Calculations on a surface W atom (bonded to 10 W, and to O of the adsorbate; 0.1 Å above the adsorbate-free surface's top heavy atom; one of 2 alike) beside intact adsorbed CoCp(CO)2 on pristine tungsten (110) substrate (adsorption density 0.88 nm⁻²) with r2SCAN ΔSCF on r2SCAN+rVV10 geometries (remark: its lab check passed, but had no case like this; at best metastable, as a reacted form is lower) yield a W 4f7/2 binding energy (referenced to the Fermi level, calibrated to one measured line) of 31.38 eV, a tungsten 4f7/2 core-electron binding energy shift (ΔCEBE) from the same level in the substrate of -0.01 eV, an initial-state term of ΔE_B(W 4f7/2) relative to the substrate line of 0.16 eV and a final-state contribution to the W 4f7/2 core-level shift relative to the substrate peak of -0.17 eV.